We ran HSE06 with spin-orbit coupling on PaVO5 [Pnma] and found that its Eg,dir − Eg (HSE06+SOC) is 0.00 eV and its SOC-induced band gap narrowing (HSE06) is 0.15 eV.

When the (102) LaYPd5Si2 surface [P4/mmm] is calculated with DFT (r2SCAN), the E_surf is 1.43 J/m^2.

We ran r²SCAN+rVV10 on LiTlMg2Zn4S8 [Pmn21] and found that its shear modulus G is 24 GPa and its E-modulus is 64 GPa.

We ran DFT (r2SCAN) on HoZnPO [R-3m] and found that its enthalpy of formation is -2.12 eV/atom.

We ran DFT (r2SCAN) on tri-α-PbO2-type zinc tantalate and found that its computed bandgap energy is 4.29 eV. In the lab, it shows a band gap of 4.36 eV.

When Tb4O4(O2)Cl2 [R-3m] is calculated with hybrid DFT (HSE06) (remark: 4f levels left out), the computed minimum direct band gap is 5.09 eV and the computed energy gap including spin-orbit interaction is 4.82 eV.

We ran hybrid DFT (HSE06) on SnH6C2P2O6 [P31c] and found that its computed minimum direct band gap is 6.68 eV.

When MgGeTeO6 [P42nm] is calculated with DD-r²SCANH with spin-orbit coupling, the computed bandgap energy is 4.43 eV.

We ran DFT (r2SCAN) on Cu11Au7Si2 [P1] and found that its bulk modulus K is 154 GPa.

We ran DFT (r2SCAN) on Hf4Hg3PbN2 [P-3m1] and found that its magnetic moment is 0.00 μB per atom.

We ran DFT (PBEsol) on RbNi2P4 [I4/mmm] and found that its shear modulus G is 36 GPa and its E-modulus is 98 GPa.

We ran r²SCAN+rVV10 on the (10-1) surface of HfTi2O6 [C2/m] and found that its E_surf is 1.09 J/m^2.

When Si4O7Te [P-3m1] is calculated with DFT (r2SCAN), the density is 1.67 g/cc, the energy relative to competing phases is 68 meV atom⁻¹ and the E_coh is 5.99 eV/atom.

We ran DFT (r2SCAN) on NiAs-type titanium arsenide and found that its density is 5.78 g/cc, its energy relative to competing phases is 7 meV atom⁻¹, its E_coh is 4.83 eV/atom and its N(EF) is 0.80 per eV per atom.

We ran r²SCAN+rVV10 on LaYSe3 [Fddd] and found that its magnetic moment is 0.00 μB per atom.

We ran hybrid DFT (HSE06) on CdZnGe2P4 [I-4] and found that its computed bandgap energy is 1.85 eV.